Computed values

crystal, symmetry, case, functional, remark, result
MgZr3N, Pmmm, "-3.6% uniaxial strain along [100], other dimensions held", DFT (r2SCAN), -, lowest zone-center optical phonon frequency (negative if imaginary) 127.8 1/cm
TiHg intermetallic, P4/nmm, -, PET-MAD-S 1.6 (machine-learned potential), -, lowest zone-center optical phonon frequency (negative if imaginary) 49.87 1/cm
NbRu5 intermetallic, Cmmm, -, DFT (PBEsol), -, lowest zone-center optical phonon frequency (negative if imaginary) 121.4 1/cm
Ga6AlBi7 intermetallic, R3m, -, DFT (r2SCAN), "metallic, and in good metals electrons carry most of the heat; the lattice part leaves out scattering by electrons, so may be too high", "lowest zone-center optical phonon frequency (negative if imaginary) 19.40 1/cm; κL,c(300 K) 13.58 W/m-K"